Simulation summary

Formula; System; Method; Shortest Co–Te separation, defect charge 0 [Å]; Displacement of Co from the lattice site in charge state 0 [Å]; Shortest Co–Te separation, defect charge -1 [Å]; Displacement of Co from the lattice site in charge state -1 [Å]
rhombohedral germanium(II) telluride; Co_Ge; HSE06; 2.69; 0.07; 2.67; 0.08